Calculated properties

Q: What does MACE-MPA-0 (machine-learned potential) give for CaRuO4 [I41/a]?
A: The Hill shear modulus is 18.41 GPa, the aggregate Young's modulus Y (VRH) is 50.23 GPa, the Poisson's ratio from the Hill-averaged bulk and shear moduli is 0.364, the longitudinal wave speed c_L in a polycrystal is 4.545 km/s, the aggregate shear-wave velocity V_S is 2.099 km/s and the Debye temperature from elastic wave velocities is 295.0 K.